Simulation summary

## CsRb2TlAt4 [R-3m]
r2SCAN+rVV10 results
bulk modulus: 13 GPa

## Hg3AsSe4I (0001) [P63mc]
r2SCAN+rVV10 results
remark: may be polar
surface energy per unit area: 0.24 J/m²

## In2GeO2 [P2/m]
r2SCAN results
cell volume per atom: 19.3 Å³ per atom

## lanthanum ruthenium fluoride LaRuF7 [P-1]
r2SCAN+rVV10 results
ΔEf: -3.10 eV per atom

## Zr9CoPd8CuPb9 (100) [I-4m2]
r2SCAN results
electron work function: 4.15 eV

## magnesium phosphide MgP2 [Cmc21]
r2SCAN results
theoretical density: 2.21 g/cm3
energy relative to the most stable decomposition products: 140 meV/atom
cohesive energy: 3.24 eV per atom

## SrW2O7 [P-1]
r2SCAN results
cell volume per atom: 14.5 Å³ per atom

## CaCoCrWSe6 [P1]
r2SCAN results
remark: the magnetic order is undecided
largest atomic magnetic moment: 3.03 Bohr magnetons
Js: 0.17 T
absolute value of the spin polarization at EF: 15 %
energy of the lowest non-ferromagnetic order relative to the ferromagnetic state: -15 meV per magnetic atom

## LiGeTe2 [P-1]
r2SCAN+rVV10 results
ΔEf: -0.48 eV per atom

## aluminum ruthenium oxide AlRuO4 [I41md]
a study of an altermagnet's splitting in HSE06 (with r2SCAN's k-mesh correction) results
remark: from a coarse k-mesh
average altermagnetic spin splitting (HSE06): 0.151 eV

## barium cobalt gallium nitride BaCoGaN2 [P-1]
r2SCAN results
ΔEf: -0.32 eV per atom

## intermetallic Mn4Fe2Ga3 [P-3m1]
r2SCAN results
shear modulus: 45 GPa
Young modulus: 118 GPa

## intermetallic Zr2Mn3Ga [P63/mmc]
r2SCAN results
cell volume per atom: 17.0 Å³ per atom

## AuRhGe2S6 [R-3m]
r2SCAN+rVV10 results
cell volume per atom: 20.5 Å³ per atom

## molybdenum carbide Mo2C [P-31m]
r2SCAN results
magnetic moment: 0.00 μB per atom

## intermetallic SrLaMo [I4/mmm]
r2SCAN results
cell volume per atom: 31.7 Å³ per atom

## moissanite-6H (SiC)
r2SCAN results
bulk modulus: 228 GPa
experiment: bulk modulus 222 GPa (6H, ceramic, representative of fully dense polycrystal)

## bismuth scandium telluride BiSc3Te6 [Pmc21]
r2SCAN+rVV10 results
cell volume per atom: 31.7 Å³ per atom

## AgCu2O4 [I41/a], double counting: following, bands: r2scan, kelvin: 600
r2SCAN+DMFT at 600 K with no U on the anions, paramagnetic results
Eg (DMFT, paramagnetic): 0.0 eV
m*/m_band (DMFT): 1.04
electronic specific heat coefficient γ per formula unit from dynamical mean-field theory: 12.3 mJ/(mol K²)
largest PM-state long-lived site magnetic moment along one axis calculated with DMFT: 0.08 Bohr magnetons
highest DMFT-calculated instantaneous local moment along the quantization axis: 0.76 Bohr magnetons

## BaBeSiO4 [P63]
derived from diffusion Monte Carlo on cohesion (with LDA's fixed nodes) and from the RPA on formation and cohesion (on r2SCAN's orbitals) results
RPA underbinding in the cohesive energy: 0.28 eV per atom

## YFeC [Pnma]
r2SCAN results
energy relative to the most stable decomposition products: 179 meV/atom
N(EF): 0.04 per eV per atom

## intermetallic VCo3Pd2 (31-2) [C2/m]
r2SCAN results
electron work function: 4.68 eV

## intermetallic InBi2 [C2/m]
r2SCAN+rVV10 results
ΔEf: 0.04 eV per atom

## CdGaAlSnP4 [I-4]
r2SCAN results
shear modulus: 42 GPa
Young modulus: 107 GPa

## yttrium rhodium germanide Y3Rh2Ge [Pnma]
r2SCAN results
cell volume per atom: 22.7 Å³ per atom

## thulium scandium manganese carbide TmScMn2C2 [P-4m2]
r2SCAN results
ΔEf: -0.36 eV per atom

## NiAs-type FeS [P63/mmc]
HSE06 results
calculated band gap: 1.13 eV
experiment: FeS (phase not stated): band gap 0.1 eV

## strontium cobalt ruthenium oxide Sr4Co3RuO12 [I41/a]
r2SCAN+U results
remark: the magnetic order is undecided
magnetic moment: 0.65 μB per atom

## iron gallium oxide FeGa3O6 [P-6m2]
r2SCAN+rVV10 results
largest atomic magnetic moment: 3.51 Bohr magnetons
energy of the lowest non-ferromagnetic order relative to the ferromagnetic state: -449 meV per magnetic atom

## Be2NH [R-3m]
SCAN results
magnetic moment: 0.00 μB per atom

## barium lanthanum iron oxide BaLaFe3O7 [Cmm2]
r2SCAN+U, by a search for non-collinear orders results
total magnetization from a noncollinear calculation: 0.00 μB per formula unit

## Ca2SiO4 (110) [Fd-3m]
r2SCAN results
surface energy per unit area: 0.39 J/m²